Crystal; System; Functional; Remark; Result
amorphous SiO2 surface with an OH density of 4.1 nm⁻²; "HfI4 adsorbed on a full inhibitor layer of (dimethylamino)trimethylsilane (bound by SiMe3(NMe2) + H* → SiC3H9* + C2H7N; 2.8 per nm²), less one molecule per cell,, surface cell area 1.45 nm², p = 10 Pa"; transition-state theory on HSE06-D3(BJ)//r2SCAN+rVV10; "not checked against measurements; one patch of a glass that a learned potential made; the slab has a lower form; with estimated vibrations"; log10 θ_mol,eq (fractional, non-reactive) at 250 °C -4.0
clean Co(0001); "tetrakis(dimethylamido)hafnium adsorbed on a full inhibitor layer of (dimethylamino)trimethylsilane (bound by SiMe3(NMe2) → SiC5H14N* + ½ H2; 2.0 per nm²), less one molecule per cell,, surface cell area 1.47 nm², p = 10 Pa"; transition-state theory on r2SCAN+rVV10; "not checked against measurements; with estimated vibrations"; log10 θ_mol,eq (fractional, non-reactive) at 250 °C -5.0
amorphous HfO2 with 6.7 OH per nm²; "tricarbonyl(trimethylenemethane)ruthenium adsorbed on a full inhibitor layer of acetic acid (bound by AcOH + OH* → C2H3O2* + H2O; 6.7 per nm²), less one molecule per cell,, 1.19 nm² cell, gas at 10 Pa"; transition-state theory on ωB97M-V//r2SCAN+rVV10; "not checked against measurements; one patch of a glass that a learned potential made; with estimated vibrations"; log10 θ_mol,eq (fractional, non-reactive) at 250 °C -9.1
clean Ru(0001); "H2O adsorbed on a full inhibitor layer of acetylacetone (enol) (bound by Hacac → C5H7O2* + ½ H2; 2.5 per nm²), surface cell area 1.57 nm², p = 10 Pa"; transition-state theory on optB88-vdW//r2SCAN+rVV10; r2SCAN+rVV10 missed its lab check on layers' densities and losses; log10 θ_mol,eq (fractional, non-reactive) at 250 °C -8.6
bare noncrystalline Al2O3; (dimethylamino)trimethylsilane adsorbed, surface cell area 1.11 nm², p = 10 Pa; transition-state theory on rev-vdW-DF2//r2SCAN+rVV10; "this method missed its lab check on desorption; one patch of a glass that a learned potential made"; log10 θ_mol,eq (fractional, non-reactive) at 250 °C -0.1
bare C54-TiSi2(001); (1,3-cyclohexadiene)(p-cymene)ruthenium adsorbed, 1.57 nm² cell, gas at 10 Pa; transition-state theory on optB88-vdW//r2SCAN+rVV10; "not checked against measurements; the adsorbed molecule has a nearly broken bond; the slab has a lower form"; log10 θ_mol,eq (fractional, non-reactive) at 250 °C 0.0
amorphous TiO2 with 4.1 OH per nm²; TiCl4 adsorbed, 1.46 nm² cell, gas at 10 Pa; transition-state theory on r2SCAN+rVV10; "not checked against measurements; one patch of a glass that a learned potential made; the adsorbed molecule has a nearly broken bond"; log10 θ_mol,eq (fractional, non-reactive) at 250 °C -0.1
a-Si3N4 slab terminated by NH2 (4.3 nm⁻²) and NH (4.3 nm⁻²); "MoO2Cl2 adsorbed on a full inhibitor layer of trichloro(propyl)silane (bound by Si(nPr)Cl3 + H* → SiC3H7Cl2* + HCl; 2.6 per nm²), surface cell area 1.16 nm², p = 10 Pa"; transition-state theory on HSE06-D3(BJ)//r2SCAN+rVV10; "not checked against measurements; one patch of a glass that a learned potential made; the slab has a lower form; with estimated vibrations"; log10 θ_mol,eq (fractional, non-reactive) at 400 °C -8.4
hydroxylated monoclinic ZrO2 (-111) surface with a bridging OH density of 4.5 nm⁻²; bis(ethylcyclopentadienyl)ruthenium adsorbed, surface cell area 1.33 nm², p = 10 Pa; transition-state theory on r2SCAN+rVV10; not checked against measurements; log10 θ_mol,eq (fractional, non-reactive) at 250 °C -4.2
wurtzite CoO(0001) with 5.7 bridging OH per nm² (a model of cobalt's native oxide); acetylacetone (enol) adsorbed, 1.40 nm² cell, gas at 10 Pa; transition-state theory on r2SCAN+rVV10; not checked against measurements; log10 θ_mol,eq (fractional, non-reactive) at 250 °C -5.8
bare W(110); "trichloro(cyclopentadienyl)hafnium adsorbed on a full inhibitor layer of butanethiol (bound by BuSH → C4H9* + S* + ½ H2; 2.7 per nm²), 1.48 nm² cell, gas at 10 Pa"; transition-state theory on optB88-vdW//r2SCAN+rVV10; "not checked against measurements; with estimated vibrations"; log10 θ_mol,eq (fractional, non-reactive) at 250 °C -6.0
TiN (100), bare; "MoO2Cl2 adsorbed on a full inhibitor layer of trimethoxy(phenyl)silane (bound by SiPh(OMe)3 → SiC8H11O2* + CH3O*; 1.1 per nm²), surface cell area 1.78 nm², p = 10 Pa"; transition-state theory on r2SCAN+rVV10; "not checked against measurements; its electronic state is in doubt; with estimated vibrations"; log10 θ_mol,eq (fractional, non-reactive) at 400 °C 0.0
amorphous MoO3 with 4.1 OH/nm² (model of the native oxide on Mo); methoxo(methyl)bis(methylcyclopentadienyl)hafnium adsorbed, surface cell area 1.46 nm², p = 10 Pa; transition-state theory on HSE06-D3(BJ)//r2SCAN+rVV10; "not checked against measurements; a lower, reacted state exists; an electron probably moves on adsorption; one patch of a glass that a learned potential made"; log10 θ_mol,eq (fractional, non-reactive) at 250 °C -7.2
bare Cu(111); "bis(ethylcyclopentadienyl)ruthenium adsorbed on a full inhibitor layer of acetic acid (bound by AcOH → C2H3O2* + ½ H2; 6.7 per nm²), 1.48 nm² cell, gas at 10 Pa"; transition-state theory on r2SCAN+rVV10; "not checked against measurements; with estimated vibrations"; log10 θ_mol,eq (fractional, non-reactive) at 250 °C -10.2
clean Mo(110); "trimethylgallium adsorbed on a full inhibitor layer of aniline (bound by aniline → C6H6N* + ½ H2; 2.6 per nm²), surface cell area 1.54 nm², p = 10 Pa"; transition-state theory on optB88-vdW//r2SCAN+rVV10; "not checked against measurements; with estimated vibrations"; log10 θ_mol,eq (fractional, non-reactive) at 250 °C -5.6
disordered RuO2/Ru(0001) with 3.8 OH nm⁻², a stand-in for ruthenium's native oxide; "tricarbonyl(trimethylenemethane)ruthenium adsorbed on a full inhibitor layer of acetic acid (bound by AcOH + OH* → C2H3O2* + H2O; 3.8 per nm²), less one molecule per cell,, surface cell area 1.57 nm², p = 10 Pa"; transition-state theory on r2SCAN+rVV10; "not checked against measurements; one patch of a glass that a learned potential made; the reference layer relaxed to a lower form; with estimated vibrations"; log10 θ_mol,eq (fractional, non-reactive) at 250 °C -6.6
amorphous Ta2O5 surface with an OH density of 4.7 nm⁻²; "HfCl4 adsorbed on a full inhibitor layer of aniline (bound by aniline + OH* → C6H6N* + H2O; 3.9 per nm²), less one molecule per cell,, surface cell area 1.27 nm², p = 10 Pa"; transition-state theory on ωB97M-V//r2SCAN+rVV10; "not checked against measurements; one patch of a glass that a learned potential made; the slab has a lower form; with estimated vibrations"; log10 θ_mol,eq (fractional, non-reactive) at 250 °C -1.1
adsorbate-free (010) face of NiSi (Miller indices referred to the Pnma cell with b shortest); "HfCl4 adsorbed on a full inhibitor layer of aniline (bound by aniline → C6H6N* + H*; 2.7 per nm²), surface cell area 1.13 nm², p = 10 Pa"; transition-state theory on r2SCAN+rVV10; "not checked against measurements; the slab has a lower form; with estimated vibrations"; log10 θ_mol,eq (fractional, non-reactive) at 250 °C -2.6
clean Pt(111); "MoO2Cl2 adsorbed on a full inhibitor layer of bis(dimethylamino)dimethylsilane (bound by SiMe2(NMe2)2 → SiC6H17N2* + ½ H2; 1.2 per nm²), surface cell area 1.67 nm², p = 10 Pa"; transition-state theory on rev-vdW-DF2//r2SCAN+rVV10; "not checked against measurements; with estimated vibrations"; log10 θ_mol,eq (fractional, non-reactive) at 400 °C -4.2